Simulation summary

PET-OMAD-S (machine-learned potential) gives InAl2P3 (space group P6_322) (-3.6% isotropic strain within the (10-10) plane) (remark: without LO-TO splitting) a top zone-centre optical mode of 390 cm^-1.

DFT (PBEsol) gives ZnHg2Cd2Se5 (space group R3m) (+1.2% isotropic strain within the (10-10) plane) a calculated electronic band gap of 0.00 eV.

DFT (r2SCAN) predicts that Hg4MgS5 (space group I-4m2) has a volume per atom of 25.3 Å3/atom.

PET-MAD-S 1.6+D3(BJ) (machine-learned potential) predicts that HgCdMgSe3 (space group Cm) has a wavenumber of the lowest-lying optical phonon at the Brillouin zone centre (negative if imaginary) of 29.76 cm^-1, a lattice thermal conductivity (κxx + κyy + κzz)/3 at 300 K of 1.181 W m⁻¹ K⁻¹ and a mean κ_lat of the monoisotopic crystal at T = 300 K of 1.194 W m⁻¹ K⁻¹.

DFT (r2SCAN) gives W5MnSi2 (space group P-4m2) a volume per atom of 14.2 Å3/atom.

DFT (LDA) predicts that Ca5SSe4 (space group Immm) (remark: doubtful: it includes the strain energy of another functional's geometry) has a ΔEf of -2.14 eV atom⁻¹.

DFT (PBEsol) predicts that CGe9Si2 (space group P3m1) has a wavenumber of the lowest-lying optical phonon at the Brillouin zone centre (negative if imaginary) of 43.29 cm^-1.

SevenNet-0 (machine-learned potential) predicts that RbAlC2O6 (space group R-3) (remark: without LO-TO splitting) has a top zone-centre optical mode of 1391 cm^-1.